Computed values

| compound | symmetry | functional | magnetic moment [μB/atom] |
|---|---|---|---|
| Gd3Pt5Se | I4/mmm | r2SCAN meta-GGA | 2.37 |